Q: What does r2SCAN meta-GGA give for a (010)-oriented Al₅Sc₆Zn surface (No. 65) (14.2 Å film)?
A: The mean nearest-neighbor separation is 2.906 angstrom, the vertical distance between the film's topmost and bottommost nuclei is 12.26 angstrom and the shortest interatomic contact is 2.887 angstrom.

Q: What does DFT (PBEsol) give for the (100) surface of TmFe2Si2 (I4/mmm) (3.9 Å film)?
A: The net magnetic moment μ is 0.89 Bohr magnetons per atom.